Calculated properties

With HSE, we obtain for orthorhombic LiSr2AlSi2 in #26 a calculated Eg of 0.00 eV.

With r²SCAN, we obtain for tetragonal KCu2Si2 in #139 a calculated Eg of 0.00 eV.

Calculations on orthorhombic RbHClF in #46 with GW (G₀W₀@r²SCAN) yield a calculated Eg of 8.62 eV.

With HSE, we obtain for cubic ThTiBr8 in #215 a calculated Eg of 3.74 eV.

With DD-r²SCANH with spin-orbit coupling, we obtain for tetragonal Cs4MoO5 in #79 a calculated Eg of 5.85 eV.

Calculations on orthorhombic ScRu2Si2 in #57 (spin-unpolarized) with r²SCAN yield a calculated Eg of 0.00 eV.

Calculations on Ru2AlB2 in Cmmm with r²SCAN yield a calculated Eg of 0.00 eV.

With r²SCAN, we obtain for PrPd5Al2 in I4/mmm (remark: 4f levels left out) a calculated Eg of 0.00 eV.

With HSE, we obtain for monoclinic SbOBr in #4 a calculated Eg of 3.11 eV.

Calculations on rhombohedral RbAgCd4As2 in #166 with GGA-PBE yield a calculated Eg of 0.00 eV.

With HSE, we obtain for rhombohedral Rb3TeO3F3 in #146 a calculated Eg of 4.67 eV.

With HSE, we obtain for tetragonal K2SnI2F2 in #139 a calculated Eg of 2.95 eV.